Computed values

1. monoclinic Ca2ZnNAs in P2_1/m: PBEsol (remark: doubtful) orientationally averaged electronic relative permittivity εr,∞ 9.941, direction-averaged n(0) 3.153
2. rhombohedral RbZn2BO3Cl2 in R32: PBEsol orientationally averaged electronic relative permittivity εr,∞ 2.539, direction-averaged n(0) 1.593
3. Zn12SbAs7O24 in P1: PBEsol orientationally averaged electronic relative permittivity εr,∞ 3.545, direction-averaged n(0) 1.883
4. monoclinic Y4ScAlO9 in P2_1/c: PBEsol orientationally averaged electronic relative permittivity εr,∞ 3.950, direction-averaged n(0) 1.988
5. monoclinic As2S5 in C2/c: AK13 orientationally averaged electronic relative permittivity εr,∞ 5.635, direction-averaged n(0) 2.374 [experimental value: As2S5 (amorphous): refractive index 2.2 (at 633 nm)]
6. orthorhombic Ag2SnS2Te in Cmc2_1: GAM (remark: doubtful) orientationally averaged electronic relative permittivity εr,∞ 8.224, direction-averaged n(0) 2.868
7. tetragonal Ag2AlGaTe4 in I-4: PBEsol (remark: doubtful) orientationally averaged electronic relative permittivity εr,∞ 10.87, direction-averaged n(0) 3.296
8. SrCaCdP2 in Cmc21: PBEsol (remark: doubtful) orientationally averaged electronic relative permittivity εr,∞ 9.740, direction-averaged n(0) 3.121
9. rhombohedral YRhZn3Cd in R3m: PBEsol (remark: doubtful) orientationally averaged electronic relative permittivity εr,∞ 31.90, direction-averaged n(0) 5.648
10. Be2ZnHgS4 in Pm: PBEsol orientationally averaged electronic relative permittivity εr,∞ 6.616, direction-averaged n(0) 2.572
11. MgSiPAs in I212121: PBEsol (remark: doubtful) orientationally averaged electronic relative permittivity εr,∞ 9.550, direction-averaged n(0) 3.090
12. tetragonal K4Mg4As2BiSb in I4mm: PBEsol (remark: doubtful) orientationally averaged electronic relative permittivity εr,∞ 7.883, direction-averaged n(0) 2.808
13. Sc2AsPO6 in R3m: PBEsol orientationally averaged electronic relative permittivity εr,∞ 3.962, direction-averaged n(0) 1.990, signed birefringence (nε − nω) -0.139
14. Hf11TiN16 in Pm: PBEsol (remark: doubtful) orientationally averaged electronic relative permittivity εr,∞ 10.57, direction-averaged n(0) 3.251
15. monoclinic La4N2SSe2 in C2/m: GAM (remark: doubtful) orientationally averaged electronic relative permittivity εr,∞ 7.492, direction-averaged n(0) 2.737
16. Li2CaI4 in C2/m: LDA orientationally averaged electronic relative permittivity εr,∞ 3.468, direction-averaged n(0) 1.862
17. CaGa2SnO6 in R-3: r²SCAN+D3(BJ)-ATM orientationally averaged electronic relative permittivity εr,∞ 3.333, direction-averaged n(0) 1.826, signed birefringence (nε − nω) -0.186
18. monoclinic Se4TeO in C2: EV93 (remark: doubtful) orientationally averaged electronic relative permittivity εr,∞ 11.21, strong optical absorption onset E_onset at 10 μm⁻¹ 1.636 eV, index of refraction at 589 nm 4.403, direction-averaged n(0) 3.348
19. BaSeAs2O8 in C2/m: PBEsol orientationally averaged electronic relative permittivity εr,∞ 4.230, direction-averaged n(0) 2.057
20. tetragonal Cs2NiBrCl5 in I4mm: EV93 (remark: doubtful) orientationally averaged electronic relative permittivity εr,∞ 3.672, direction-averaged n(0) 1.916
21. trigonal Pb2CdSe2Te in P-3m1: PBEsol (remark: doubtful) orientationally averaged electronic relative permittivity εr,∞ 21.46, direction-averaged n(0) 4.633
22. YGe2NbO6 in Amm2: SOGGA orientationally averaged electronic relative permittivity εr,∞ 4.618, direction-averaged n(0) 2.149
23. hexagonal BaCdOPo in P6_3mc: PBEsol (remark: doubtful) orientationally averaged electronic relative permittivity εr,∞ 8.585, direction-averaged n(0) 2.930
24. monoclinic InGaAl3Sb5 in Cm: PBEsol (remark: doubtful) orientationally averaged electronic relative permittivity εr,∞ 14.65, direction-averaged n(0) 3.828
25. rhombohedral Sr2CaAsPO8 in R3m: PBEsol orientationally averaged electronic relative permittivity εr,∞ 3.348, direction-averaged n(0) 1.830, signed birefringence (nε − nω) 0.016
26. stishovite (SiO2) in P42/mnm: PBEsol orientationally averaged electronic relative permittivity εr,∞ 3.466, direction-averaged n(0) 1.862, signed birefringence (nε − nω) 0.048 [experimental value: refractive index 1.81 (stishovite, single value), size of the birefringence 0.027 (stishovite, at 589 nm, uniaxial positive); SiO2 (amorphous): electronic permittivity 2.15 (high-frequency dielectric constant)]
27. Y4Cd2MgZnAs4O4 in I-42m: PBEsol (remark: doubtful) orientationally averaged electronic relative permittivity εr,∞ 10.37, direction-averaged n(0) 3.220
28. BaCaScTaO6 in F-43m: HLE16 orientationally averaged electronic relative permittivity εr,∞ 4.538, direction-averaged n(0) 2.130, signed birefringence (nε − nω) 0.000
29. trigonal Hg8N4ICl3 in P-3m1: PBEsol orientationally averaged electronic relative permittivity εr,∞ 5.145, direction-averaged n(0) 2.268
30. InGa3Al2N6 in P31m: LDA orientationally averaged electronic relative permittivity εr,∞ 5.595, direction-averaged n(0) 2.365, signed birefringence (nε − nω) 0.030
31. CsLiAg2Br4 in I222: EV93 orientationally averaged electronic relative permittivity εr,∞ 3.001, direction-averaged n(0) 1.732
32. SnSbO2Cl in Cmcm: PBEsol orientationally averaged electronic relative permittivity εr,∞ 6.728, direction-averaged n(0) 2.594